Calculated properties

According to DFT (r2SCAN), Pd8Al2Sb [C2/m, no. 12] has a bare intraband plasma frequency ħω_p of 5.10 eV, a lowest of the three principal unscreened plasma energies of 4.56 eV, a localised surface plasmon Q factor (−ε_1/ε_2) for 633 nm light of 0.39, an α_s (opaque sample) of 36 %, a light transmittance τ_v of a 10 nm layer of 30 % and a hyperbolic window width of 0.00 eV.